Crystal & System & Functional & Remark & Half the slab's total excess 2D stress along the 5.27 Å lattice vector (tensile positive) [N/m] & Excess stress per surface transverse to the 5.27 Å cell edge (positive values tensile) [N/m] & Absolute in-plane excess shear stress per surface parallel to the 5.27 Å cell edge [N/m] \\
\hline
Pca2_1 ZrO$_{2}$ (011) slab in vacuum (8 cation layers) & polar axis c, 1×2 cell, with 1 × (F⁻ added on the positive face and O replaced by F on the negative face) per 76 Å² cell & r2SCAN+rVV10 & not checked against measurements; includes the effect of the field from its faces' net charge; it may have no barrier to the lower form; only metastable & 0.34 & 4.14 & 0.48 \\